formula; case; theory; remark; ¹¹⁵In C_Q [MHz]; asymmetry parameter η of the electric field gradient tensor
amorphous InGaZnO4 of low density (5.24 g/cm³); In atom (bonded to 5 O at 2.05 to 2.23 Å), defect-free, quenched sample 1; DFT-r2SCAN; "such values missed their lab check, which had only other elements; a learned potential made the glass"; 204; 0.75